DFT results

Ga3AlP2N2 (space group #25) by optB88-vdW => calculated VBM–CBM gap 0.00 eV
CdInAsS (space group #160) by HSE06 hybrid DFT => E_f -0.54 eV per atom
Ti3Bi2 (space group #166) by r2SCAN meta-GGA => volume per atom 21.3 Å^3/atom
Ba4AuGa (space group #123) by HSE06 hybrid DFT => elastic stiffness constant C44 6.89 GPa, VRH Poisson's ratio 0.246, aggregate compressional wave velocity V_P 2.340 km s⁻¹, transverse acoustic velocity v_T in polycrystalline form 1.357 km s⁻¹, Debye temperature (elastic) 126.8 K
In3RhGa2 (space group Immm) by r²SCAN+rVV10 => volume per atom 19.7 Å^3/atom
HgZnSe2 (space group #160) by M06-SX => calculated VBM–CBM gap 0.89 eV
Au2InAlS2Se2 (space group #1) by DFT (PBEsol) => lowest Γ-point phonon frequency excluding acoustic modes (imaginary reported as negative) 35.21 cm-1
Sr2Mn2OTe2F2 (space group I4/mmm), -0.5% uniaxial strain along [110] by DFT (PBEsol) => calculated smallest valence-to-conduction band gap at the same k-point 0.695 eV
Y4AlGaN6 (space group #12) by DFT (PBEsol) => volume per atom 12.7 Å^3/atom
LuY3Ag2 (space group #123) by r2SCAN meta-GGA => E_f -0.20 eV per atom
Ag3Si (space group #65) by MACE-MPA-0 (machine-learned potential) (remark: without LO-TO splitting) => highest phonon wavenumber at q = 0 (without LO–TO splitting) 175 cm-1
LiAuMoSe4 (space group I-4) by OFR2 => volume per atom 26.1 Å^3/atom